Formula; Space group; Case; Theory; Remark; Surface energy γ [J m⁻²]
titanium monosilicide(0 1 0); #65; 10.3 Å slab; PET-OMAD-S (machine-learned potential); -; 1.27
HfTi₃N₂(0 1 0); #38; 3.5 Å slab; DFT (PBEsol); -; 2.41
dicobalt carbide(1 0 0); #58; 10.8 Å slab; DFT-LDA; doubtful: it includes the strain energy of another functional's geometry; 2.97
rock salt rubidium fluoride(0 0 1); #225; 16.8 Å slab; PBEsol+D3(BJ); -; 0.43
La₂PtAlSi₂(1 0 0); #44; 6.4 Å slab; DFT (PBE); -; 1.26
In₅P₂As₃(11-20); #160; 6.5 Å slab; DFT (PBE); -; 0.52
FeTeSe(1 0 0); #31; 9.4 Å slab; DFT (PBEsol); doubtful: it includes the strain energy of another functional's geometry; 1.16
Fe4Co; C2/c; (001) surface, 8.8 Å film; revPBE; doubtful: it includes the strain energy of another functional's geometry; 3.57
platinum ditelluride(10-10); #164; 14.0 Å slab; r²SCAN+SOC; doubtful: it includes the strain energy of another functional's geometry; 0.56
AlBNSb; R3m; (11-20) surface, 10.2 Å film; DFT (PBEsol); -; 0.48
AgBiO₂(0 1 0); #12; 8.8 Å slab; PBE+D3(BJ); doubtful: it includes the strain energy of another functional's geometry; 0.53
zinc-blende BP; F-43m; (110) surface, 6.4 Å film; SCAN; doubtful: it includes the strain energy of another functional's geometry; 2.12
BaPtSi₃(1 0 0); #107; 6.6 Å slab; DFT (PBEsol); -; 1.02
niccolite (nickel arsenide); -; (11-20) facet, 7.3 Å slab; revPBE; doubtful: it includes the strain energy of another functional's geometry; 0.75
Pb₂SSe(1 1 0); #123; 12.0 Å slab; PET-OMAD-S (machine-learned potential); -; 0.20
ilmenite-type cadmium metastannate(0001); -; 15.0 Å slab; DFT (PBEsol); -; 0.58